Simulation summary

[r²SCAN] amorphous InGaZnO4, Zn atom (bonded to 4 O; 2.84 Å from the defect) at an O vacancy holding one H (charge -1; as H on metal; the missing O was bonded to 1 In, 1 Ga and 1 Zn; nearest metals Zn at 1.7 Å, In at 1.9 Å, Ga at 2.3 Å, Ga at 2.6 Å and Ga at 3.1 Å) (remark: such values missed their lab check; a learned potential made the glass; it may ionize in a larger cell; metals trap two of the electrons, and in HSE06 such forms are almost never as stable as charge +1): quadrupole coupling C_Q of ⁶⁷Zn = 9.9 MHz, field-gradient asymmetry η = 0.70
[TASK] vacant Si site near the interface between a SiO2 overlayer and Si0.75Ge0.25(110) constrained to the in-plane lattice of Si, 8.7 Å from interface 1 on the Si0.75Ge0.25 side, at a site with 3 Ge and 1 Si nearest neighbours (remark: one site in one model; the same calculation in HSE06 missed its lab check): transition level above valence band of Si0.75Ge0.25 (0/-1) = 0.44 eV, transition level above valence band of Si0.75Ge0.25 (-1/-2) = 0.76 eV
[r2SCAN on r2SCAN+rVV10 geometries] bare, distorted (100) surface of cubic TaN, N atom (bonded to Ta of the surface) of adsorbed atomic N, areal coverage of 0.65 per square nanometer (remark: the thin slab distorts; the surface is metastable, as it has a lower form; a bond of the surface opens): Bader charge of N (ground state) = -1.09 e, Bader charge of N (with the core hole, counting its charge) = -0.98 e, adsorbate's gain of Bader electrons with the core hole (which overstates the charge transfer) = 0.89
[rev-vdW-DF2] N(CH3)2 adsorbed on the Al-terminated Al3Ti(110) surface pre-covered by 8.6 C nm⁻², 1.4 nm² of surface per periodic cell (remark: the surface itself rearranges; the layer rearranges into a lower form than its reference; the layer has a lower arrangement that the search missed; may include a further rebuilding of the surface): shortest bond from adsorbate N to surface Al = 2.01 Å, C-H bond length within the adsorbate = 1.10 Å, longest C-N bond length within the adsorbate = 1.49 Å
[ωB97M-V/SMD//B3LYP-D4] the aqueous cleavage of the Si-O bond of Si(OH)F2-OH by HF2⁻ with NH4⁺, 3 further explicit waters, etchant at 1 mol/L, its parts already together, associative path (remark: this method missed its lab check): gas-phase electronic part of the Gibbs energy barrier at 25 °C = 66.8 kJ/mol, continuum solvation part of the Gibbs energy barrier at 25 °C = -31.5 kJ/mol, zero-point part of the Gibbs energy barrier at 25 °C = -0.5 kJ/mol, thermal enthalpy part of the Gibbs energy barrier at 25 °C = 1.8 kJ/mol, entropic (-TΔS) part of the Gibbs energy barrier at 25 °C = -3.4 kJ/mol
[HSE06] diamond cubic elemental silicon (Fd-3m), cobalt–zinc complex (Co_{i}–Zn_{Si}), charge 0, spin 1/2, about Cs symmetry, nucleus: Zn with 4 Si at 2.29 to 2.60 Å and 1 Co at 2.40 Å, part of the defect, 2.4 Å from the atom with the most spin (remark: the ground state is unsure; may be spin-contaminated; the isotropic part lacks core polarization): isotropic ⁶⁷Zn hyperfine coupling a = -0.59 MHz, axial ⁶⁷Zn hyperfine coupling b (A∥ = a + 2b) = -6.67 MHz
[r2SCAN+rVV10] cubic rocksalt (B1) Al0.75Sc0.25N with zinc and titanium substituting 8.33% and 8.33% of the cations, respectively, 0 GPa, Al28Sc12Ti4Zn4N48 quasirandom supercell, single configuration: volume per cation site = 18.63 Å³
[r2SCAN+rVV10 with HSE06 band edges] galena (lead sulphide), ruthenium substitutional on lead (RuPb), using elemental reference phases for the atomic chemical potentials (remark: not checked against measurements): formation energy with Fermi level in mid gap = 2.49 eV, most stable charge with Fermi level in mid gap = 1 e
[r²SCAN] amorphous indium gallium zinc oxide with an atomic ratio of In:Ga:Zn = 3:1:1, In atom (bonded to 4 O; to 5 O without the defect; 2.50 Å from the defect) at an O vacancy holding one H (charge +1; as H on metal; the missing O was bonded to 2 In and 2 Zn; nearest metals Zn at 1.9 Å, Zn at 1.9 Å, In at 2.1 Å, In at 2.5 Å and Zn at 3.7 Å) (remark: not checked against measurements; a learned potential made the glass; without the cell's charged background, about 0.2 eV higher per unit of positive charge; with the core hole its sign may differ): initial-state In 1s binding-energy shift (relative to its element's mean in the defect-free film) = -0.05 eV, initial-state In 1s binding-energy shift (relative to the same atom without the defect) = 0.05 eV
[PBEsol on HSE06 geometries] sapphire (aluminium oxide), zirconium–lanthanum complex (ZrAl–LaAl), charge 0, spin 1/2, about C3 symmetry, nucleus: Al with 6 O at 1.84 to 2.01 Å, 3.56 Å from the atom with the most spin, mean of 3 alike: quadrupole coupling eQVzz/h of ²⁷Al = -4.30 MHz, net spin on the atom (in its Voronoi cell) = 0.001 electrons
[DD-RSH-CAM] cubic boron monoarsenide, iridium substitutional on boron (IrB) (remark: spin-orbit coupling matters here, and is left out; less sure for a partly filled d or f shell; a charge may not be stable): transition level above valence band (+2/+1) = 0.12 eV, transition level below conduction band (+2/+1) = 1.67 eV
[DD-r2SCAN] wurtzite zinc monoxide, vacancy–silver complex (VZn–AgZn), total spin moment of 1 μB in the 0 charge state and 0 μB in the -1 charge state (remark: a lower electronic state was found; such values missed their lab check): vertical emission energy if radiative (electron capture at charge 0) = 1.13 eV, vertical photoionization energy (electron release from charge -1) = 2.92 eV, vertical emission energy if radiative (hole capture at charge -1) = 0.43 eV, vertical photoionization energy (hole release from charge 0) = 2.22 eV
[rev-vdW-DF2//r2SCAN+rVV10] bare Co(0001) surface, reaction SiCl4 → SiCl3* + Cl* (dissociative adsorption), cell cross-section 0.84 nm² parallel to the surface (remark: not checked against measurements; other bonds change too): reaction energy (from the separated reactants to the product) = -2.00 eV
[RPBE//rev-vdW-DF2] dissociation of adsorbed Co(CH2CHCH2) into adsorbed Co(CH2CHCH) and H on the Co/Si-terminated CoSi2(110) surface (remark: this method puts whole depositions too far uphill): reaction energy (each species adsorbed separately) = 0.28 eV
[LAK on r2SCAN geometries] amorphous ternary oxide containing indium and gallium in a mole ratio of 2 to 1, O atom (bonded to 2 In and 1 Ga at 1.82 to 2.08 Å), quenched structure 8, no defects (remark: such values missed their lab check; a learned potential made the glass): quadrupole coupling C_Q of ¹⁷O = 5.33 MHz
[LAK on r2SCAN geometries] amorphous ternary oxide containing indium and gallium in a mole ratio of 1 to 5, O atom (bonded to 4 Ga at 1.87 to 2.18 Å), quenched structure 8, no defects (remark: such values missed their lab check; a learned potential made the glass): quadrupole coupling C_Q of ¹⁷O = -2.50 MHz
[HSE06] Pt on Si's site near the interface of pseudomorphic Si0.75Ge0.25 on Si(001), 2.1 Å into the Si0.75Ge0.25 from interface 1, at a site bonded to 4 Si (remark: one site in one model; one charge is only metastable): vertical level above valence band of Si0.75Ge0.25 (charge -2 to -1) = 0.82 eV, relaxation energy after the vertical transition (charge -2 to -1) = 0.14 eV, mass-weighted displacement ΔQ between the charge states (-1/-2) = 2.4 amu^½ Å
[r2SCAN+rVV10//rev-vdW-DF2] surface reaction Mo(PF3)6(ads) → Mo(PF3)5(ads) + PF3(ads) on CO-covered Mo(110) (8.0 CO per nm²), 1.75 nm² of surface per periodic cell (remark: the same calculation in rev-vdW-DF2 missed its lab check on clean surfaces' barriers): activation barrier from the adsorbed reactant = 1.70 eV, energy of the transition state relative to the gas-phase reactant = 0.93 eV
[transition-state theory on r2SCAN+rVV10] borophosphosilicate glass with three B and two P to 14 Si (modelled as Si28B6P4O75), one NO molecule, at one cell's bottleneck, in a ring of 7 Si, 1 B, 1 P and 9 O atoms, centred 2.21 Å from the nearest atom of the undisturbed glass, closest contact N to B 2.52 Å (remark: not checked against measurements; the glass is a bond-switching model; the search can miss sites where the gas takes an electron or reacts; uncertain by an order of magnitude or more; a real film may be far more permeable): log10 of the permeability in mol/(m s Pa) (that cell's, dilute gas, 25 °C) = -22.7, log10 of the permeability in mol/(m s Pa) (that cell's, dilute gas, 200 °C) = -20.0, log10 of the permeability in mol/(m s Pa) (that cell's, dilute gas, 400 °C) = -18.5, log10 of the permeability in mol/(m s Pa) (that cell's, dilute gas, 900 °C) = -16.9
[PBEsol on r2SCAN geometries] added Ir atom in a-GeSe2, lowest-energy site per supercell, averaged over supercells (remark: not checked against measurements; a learned potential made the glass; the guest binds to a flaw of the glass in some cells): transition level above valence band (+1/-1) = 0.54 eV
[PBEsol ΔSCF on r2SCAN+rVV10 geometries] α-cristobalite SiO2(101) with 4.9 single silanols per nm², C atom (in C2H7NSSb; bonded to 3 H and N; one of 2 alike) of the adsorbed product of the step O-Sb(NMe2)2* + H2S → O-Sb(NMe2)(SH)* + HNMe2 (earlier: Sb(NMe2)3 binds at O-H and loses NMe2 as HNMe2), coverage 0.61 per nm² (remark: its lab check passed, but had no case like this; the product may have lower forms; less sure, as electrons probably drifted into a level that the hole pulls down): core-level C 1s binding energy (from the vacuum level of the adsorbate-free surface, calibrated to one measured line) = 291.46 eV
[rev-vdW-DF2] gaseous GaC10H24N3, the monomer of Ga2(C6H14N3)2(Et)4, from the crystal with space group P-1, 1 formula unit per primitive cell: dipole moment = 2.32 D
[r2SCAN-D4/SMD//B3LYP-D4] aqueous Ge(SiH3)2(OH)-SiH3 + NH2O⁻ reaction (Ge–Si cleavage, SiGe cluster model), 3 additional explicit water molecules, 1 M etchant, direct pathway without an adduct, not the lowest path found (remark: this method missed its lab check; ωB97M-V's barriers for Ge and SiGe are far above those from measured etch rates): Gibbs energy barrier at 25 °C (largest rise from the reactants or any minimum reached first) = 93.5 kJ/mol
[HSE06] C (Fd-3m), Mg on C's site next to interstitial H, in its lowest form at each charge: change in formation energy at a hydrostatic volume change of -1.5% (charge 0) = 560 meV, change in formation energy at a hydrostatic volume change of +1.5% (charge 0) = -554 meV, change in formation energy at -2% biaxial strain in the (001) plane in the most favourable orientation (charge 0) = 1158 meV, change in formation energy at +2% biaxial strain in the (001) plane in the most favourable orientation (charge 0) = -1405 meV, change in formation energy at -1% strain under uniaxial stress along [110] in the most favourable orientation (charge 0) = 223 meV, change in formation energy at +1% strain under uniaxial stress along [110] in the most favourable orientation (charge 0) = -400 meV